Calculated properties

With HSE06+MBD-FI (on r2SCAN+rVV10's structures), we obtain for rhombohedral Bi2Te3 (scheme: MBD-FI, parts: layers) an exfoliation energy in HSE06+MBD-FI of 14.9 meV/Å².
With HSE06+MBD-FI (on r2SCAN+rVV10's structures), we obtain for Sb2Se2S (R-3m) (scheme: MBD-FI, parts: layers) an exfoliation energy in HSE06+MBD-FI of 13.4 meV/Å².